## Al₅P₃Sb₂ (space group R3m)
r²SCAN results
remark: without LO-TO splitting
top zone-centre optical mode: 456 cm-1

## GeB₂ZrS₃O₃ (space group P1)
MACE-MPA-0 (machine-learned potential) results
remark: without LO-TO splitting
top zone-centre optical mode: 1227 cm-1